Simulation summary

Li3Fe2Cl8 (space group C2/m, #12); r2SCAN+U; magnetization M 0.69 μB per atom